PNO in P-4 by PET-OMAD-S (machine-learned potential) -> relative energy vs. the I212121 polymorph 96.73 meV per atom